Calculated properties

DFT-PBEsol gives monoclinic ordered Mg0.2Hg0.8Se0.4S0.4Te0.2 (C2) an energy of mixing ΔE_mix (reference states: MgHg4S4Te and MgHg4Se4Te, both in space group I-4m2) of -9.051 meV atom⁻¹.